The etch step (*O)3SiF + Cl2(g) → (*O)2SiClF + *OCl (Cl2 breaking the Si-O back bond) on OH-terminated amorphous SiO2 (4.1 OH nm⁻²) (Si site with initial bond lengths Si-F 1.59 Å and Si-O 1.60, 1.63, 1.63 Å, breaking the 1.63 Å bond, 1.45 nm² cell) was studied in HSE06-D3(BJ)//r2SCAN+rVV10 with a ωB97M-V cluster correction (remark: not checked against measurements; one patch of a glass that a learned potential made; one site of one small amorphous model; the reference surface relaxed to a lower form; the surface is metastable, as it has a lower form), where its adsorption energy of the pre-reaction complex (negative if exothermic) equals -0.44 eV and its energy of reaction (infinitely separated reactants to product) equals 0.45 eV.